{"compound": "TiW3(PO4)6", "space_group": "P1", "method": "r2SCAN+U", "me* along a [m₀]": 3.0, "effective electron mass at 15° to the ab-plane normal [m₀]": 14}
{"compound": "C4H10N16O8", "space_group": "P-1", "method": "r2SCAN+rVV10", "electron effective mass along a direction 8° from [100] [m₀]": 3.3, "effective electron mass at 8° to the ab-plane normal [m₀]": 9.6, "electron effective mass at 17° from the normal to the ac plane [m₀]": 41}
{"compound": "MgCoIO6", "space_group": "P312", "method": "DFT-r2SCAN", "in-plane (ab) electron effective mass [m₀]": 1.9, "electron effective mass along the c axis [m₀]": 1.9}
{"compound": "BaIrV2O8", "space_group": "P-3", "method": "DFT-r2SCAN", "in-plane (ab) electron effective mass [m₀]": 8.3}
{"compound": "Mg4MnTe4S", "space_group": "I-4", "method": "r2SCAN+rVV10", "in-plane (ab) electron effective mass [m₀]": 1.3, "electron effective mass along the c axis [m₀]": 1.5}
{"compound": "C5H9N3", "space_group": "P2_12_12_1", "method": "r2SCAN+rVV10", "me* along a [m₀]": 4.8, "me*[010] [m₀]": 5.2, "electron effective mass along the c axis [m₀]": 17}
{"compound": "Ba3HfF10", "space_group": "Cmcm", "method": "DFT-r2SCAN", "electron effective mass along the c axis [m₀]": 4.0, "me* along a [m₀]": 7.4, "me*[010] [m₀]": 18}
{"compound": "NaBiMn2Cl8", "space_group": "P2/m", "method": "r2SCAN+U+rVV10", "effective electron mass m*e (∥ [10−1]) [m₀]": 0.29, "electron effective mass at 3° from [101] [m₀]": 5.7, "me*[010] [m₀]": 22}
{"compound": "RbAg2MnCl8", "space_group": "P-1", "method": "r2SCAN+U+rVV10", "electron effective mass at 18° from [11−1] [m₀]": 2.3, "electron effective mass at 5° from [1−1−1] [m₀]": 8.9}
{"compound": "C12H11N3", "space_group": "P21", "method": "r2SCAN+rVV10", "me*[010] [m₀]": 12, "effective mass of electrons at an angle of 8° to the normal of the (100) plane [m₀]": 16, "effective mass mn* for electrons 8° away from the c axis [m₀]": 37}
{"compound": "AgMn2InS4", "space_group": "I-42m", "method": "DFT-r2SCAN", "in-plane (ab) electron effective mass [m₀]": 0.34, "electron effective mass along the c axis [m₀]": 0.39}
{"compound": "Fr2AgF6", "space_group": "I4/mmm", "method": "DFT-r2SCAN", "in-plane (ab) electron effective mass [m₀]": 23, "electron effective mass along the c axis [m₀]": 12}